First-principles data

r2SCAN+rVV10//rev-vdW-DF2 predicts that the reaction CH2C(C)CCHCHC* → CCHCHC* + CH2CC* on Ru(0001) (remark: the same calculation in rev-vdW-DF2 missed its lab check) has an activation barrier from the adsorbed reactant of 0.81 eV.